Simulation summary

second transition state in the aqueous cleavage of the Si-Sb bond of Si(OH)3-SbH2 (a cluster model of antimony-doped silicon) by OH⁻, 3 further explicit waters, etchant at 1 mol/L, associative path; at this point: Si-Sb breaks by ωB97M-V/SMD//B3LYP-D4 → Si–Sb(leaving group) Wiberg bond index 0.38, intrinsic atomic orbital (IAO) charge on the Si center 1.79 e, intrinsic atomic orbital (IAO) charge of the departing antimony -0.40 e
first transition state in the aqueous oxidation of the Si-Sb bond of Si(OH)3-SbH2 (a cluster model of antimony-doped silicon) by H2O2, 3 further explicit waters, etchant at 1 mol/L, multistep oxidation; at this point: Si-O forms and H transfer by ωB97M-V/SMD//B3LYP-D4 → Si–Sb(leaving group) Wiberg bond index 0.85, intrinsic atomic orbital (IAO) charge on the Si center 1.52 e, intrinsic atomic orbital (IAO) charge of the departing antimony 0.07 e, Wiberg bond order (WBO) of the forming silicon–oxygen bond 0.37
second transition state in the aqueous oxidation of the Si-Sb bond of SiH2(OH)-SbH2 (a cluster model of antimony-doped silicon) by H2O2 with NH3, 3 further explicit waters, etchant at 1 mol/L, its parts already together, multistep oxidation; at this point: Si-Sb breaks by ωB97M-V/SMD//B3LYP-D4 → Si–Sb(leaving group) Wiberg bond index 0.13, intrinsic atomic orbital (IAO) charge on the Si center 1.31 e, intrinsic atomic orbital (IAO) charge of the departing antimony -0.54 e